Computed values

compound  symmetry  case  method  average surface energy of the two slab faces [J m⁻²]  tensile surface stress averaged over both faces and all in-plane directions [N/m]
Ag1 Ba4 Zn3  Pmm2  (010) surface plane, outermost layer Ba<sub>2</sub>AgZn, subsurface Ba<sub>2</sub>Zn<sub>2</sub> and, on the other side, outermost layer Ba<sub>2</sub>Zn<sub>2</sub>, subsurface Ba<sub>2</sub>AgZn  DFT (r2SCAN)  0.46  0.2
Au3 La4 Pt1  Pmm2  (001) surface plane, outermost layer La, subsurface Au  DFT (r2SCAN)  0.74  0.9